{"compound": "pristine NiO(100) surface", "system": "etch step *OH + *OH → *O + H2O(g) (H2O forming from OH and a neighbouring OH; once the site has reacted with 2 HF), A = 1.38 nm² per surface cell", "method": "RPBE//r2SCAN+rVV10", "remark": "not checked against measurements; no Hubbard U; the initial surface may have a lower form; the reference surface relaxed to a lower form", "energy of reaction with the products at infinite separation [eV]": 0.77}
{"compound": "elementary step Al(CH3)2Cl* ⟶ Al(CH3)Cl* + CH3* on RuAl(100) (Al termination) precovered with 1.9 PF3/nm²", "system": "lateral cell area: 1.07 nm²", "method": "RPBE//rev-vdW-DF2", "remark": "an adsorbed state may be short-lived; the surface itself rearranges", "transition-state energy relative to the adsorbed reactant [eV]": 0.69}
{"compound": "formation of Al(CH3)2* and H* from AlH(CH3)2* on the Al/Ir-terminated IrAl(110) slab at an initial coverage of 15.6 Ir* per nm²", "system": "lateral cell area: 1.02 nm²", "method": "r2SCAN+rVV10//rev-vdW-DF2", "remark": "the same calculation in rev-vdW-DF2 missed its lab check on clean surfaces' barriers; a bond is so stretched that an adsorbate may be little more than its pieces; a pose with a barely broken bond is lower; an adsorbed state may be short-lived; it may split as it lands", "transition-state energy relative to the adsorbed reactant [eV]": 0.51}
{"compound": "a 5-atom Sn cluster on Mo(110), with half a layer of O in threefold hollows (2×1)", "system": "unreacted with the surface", "method": "RPBE", "remark": "the same calculation in r2SCAN+rVV10 missed its lab check; a larger cell may hold a lower, longer shape", "energy of the heaped or upright form relative to the flat-lying form [eV]": 0.40}
{"compound": "w-AlN", "system": "vacancy–Si complex (V_{N}–Si_{Al}), charge -1, spin 1/2, about Cs symmetry, nucleus: Al with 4 N at 1.86 to 1.90 Å, 5.24 Å from the atom with the most spin, mean of 2 alike", "method": "PBEsol on HSE06 geometries", "²⁷Al quadrupolar coupling constant [MHz]": -2.30, "spin density integrated over the atom's Voronoi cell [electrons]": 0.011}
{"compound": "intermediate in the aqueous cleavage of the Si-O bond of Si(OH)3-OH by F⁻", "system": "1 further explicit water, etchant at 1 mol/L, associative path; at this point: adduct", "method": "B3LYP-D4/C-PCM", "r(Si–O_leaving) [angstrom]": 1.746, "d(Si–F) of the new bond [angstrom]": 1.776, "∠(new ligand–central atom–leaving group) [°]": 178}
{"compound": "zero-bias junction of w-Al0.67Sc0.33N(0001) with Ti-terminated TiN(111) on both sides", "system": "8 cation planes thick, ordered alloy with zigzag chains of the rarer cation, rock-salt TiN strained to fit the film, abrupt single-domain model, with Hf in place of all the outermost cations at its top interface, at the bottom electrode", "method": "LDA on r2SCAN+rVV10 geometries", "remark": "the same calculation in r2SCAN+rVV10 missed its lab check; the electrode is strained by up to 5.6%; includes any change in the interface's bonding", "Δφ_Bn on switching P from pointing toward the electrode to pointing away from it [eV]": -1.16}
{"compound": "reaction CN* → C* + N* on Al-terminated D023-ZrAl3(110)", "method": "harmonic transition-state theory on r2SCAN+rVV10//rev-vdW-DF2", "remark": "the same calculation in rev-vdW-DF2 missed its lab check on barriers", "log10(k_f/s⁻¹) at 200 °C": -1.3, "log10(k_f/s⁻¹) at 300 °C": 1.1, "log10(k_f/s⁻¹) at 400 °C": 2.7, "log10 of the reverse rate constant in s⁻¹ at 300 °C, per site at unit coverages": -3.7}
{"compound": "BN", "space_group": "F-43m", "system": "H_i at the core of the undissociated screw dislocation, Burgers vector 1/2⟨110⟩, line along ⟨110⟩, lowest-energy core found, one defect per 10.2 Å of dislocation line", "method": "HSE06 on r2SCAN geometries", "remark": "the same calculation in r2SCAN missed its lab check in Si", "E_b to the dislocation (E_b > 0 attractive), E_F − E_VBM = 1.71 eV [eV]": 2.93, "E_b to the dislocation (E_b > 0 attractive), E_F − E_VBM = 4.51 eV [eV]": 4.52}
{"compound": "monolayer WS2", "system": "etch step F2(g) → 2 F (together on 1 S) (F2 breaking its F-F bond), 1.39 nm² slab model", "method": "RPBE//r2SCAN+rVV10", "remark": "not checked against measurements", "product energy relative to the separated reactants [eV]": -0.99}
{"compound": "reaction H2* → 2 H* on Ru(0001) precovered with 2.5 MeCp per nm²", "system": "lateral cell area: 1.59 nm²", "method": "harmonic transition-state theory on r2SCAN+rVV10//rev-vdW-DF2", "remark": "the same calculation in rev-vdW-DF2 missed its lab check on clean surfaces' barriers", "log10 of the reverse rate constant in s⁻¹ at 300 °C, per site at unit coverages": 5.9, "log10 of the reactive sticking probability at 300 °C, assuming no blocking by the layer": 0.0}
{"compound": "one Nb adatom on free-standing monolayer 1T-PtSe2 with one Pt vacancy", "method": "RPBE on r2SCAN+rVV10 geometries", "remark": "the same calculation in r2SCAN+rVV10 missed its lab check; may not be converged", "saddle-point energy for permeation relative to the free atom [eV]": -3.65}
{"compound": "zircon-type HfSiO4", "system": "Y incorporated on the Hf sublattice, spin-polarized, total moment 1 μB at charge state 0 and 0 μB at charge state -1", "method": "HSE06 + one-dimensional multiphonon theory", "remark": "the carrier changes its orbital on the way; depends on the cell's size; from an extrapolated curve; other routes probably dominate; such values missed their lab check badly, and real capture can be far faster", "hole capture cross section by direct multiphonon emission at 150 K for the defect in charge state -1 [cm²]": 1e-15}
{"compound": "amorphous InGaZnO_x (In/Ga/Zn molar ratio 2/3/1)", "system": "Ga atom (with a share of the trapped electrons; neighbours O at 1.86, 1.93 and 1.94 Å; nearest metal Ga at 2.49 Å; 3.1 Å from the defect) at interstitial H (charge -1; as a hydroxyl; nearest metals In at 2.3 Å, Ga at 2.5 Å, Ga at 2.6 Å, Ga at 2.7 Å and Zn at 3.0 Å)", "method": "LAK on r2SCAN geometries", "remark": "such values missed their lab check; a learned potential made the glass; metals trap two of the electrons, and in HSE06 such forms are almost never as stable as charge +1; includes a lasting rearrangement of the glass", "C_Q(⁷¹Ga) [MHz]": -25.5, "quadrupolar asymmetry parameter η_Q": 0.67}
{"compound": "amorphous HfO2 with 6.7×10¹⁴ OH/cm²", "system": "reaction O-H* + O-HfCl3* → (O)2HfCl2* + HCl (later ligand exchange; following O-H* + HfCl4 → O-HfCl3* + HCl; the grafted Hf is bonded to one O and one OH of the surface), lateral cell area of 1.19 nm²", "method": "HSE06-D3(BJ)//r2SCAN+rVV10", "remark": "r2SCAN+rVV10 missed its lab check on barriers; a higher saddle may lie on the way; may be largely strain; one patch of a glass that a learned potential made", "activation energy [eV]": 0.97, "reverse barrier from the adsorbed products [eV]": 0.25, "overall kinetic barrier for reaction and desorption (largest cumulative climb between any state and a later one) [eV]": 1.20}
{"compound": "4H-SiC", "system": "N–S complex (N_{i}–S_{C}), 4H, q = +1, C1 defect symmetry", "method": "r²SCAN", "d(N–C) at the defect [angstrom]": 1.426, "net μ_spin [Bohr magnetons]": 0}